{"formula": "WSTe", "sg": "R3m", "case": "R3m order with 55% unlike pairs", "xc": "revPBE", "remark": "doubtful: it includes the strain energy of another functional's geometry", "ΔE relative to the R3m ordered structure (40% unlike pairs) [meV per atom]": -41.67}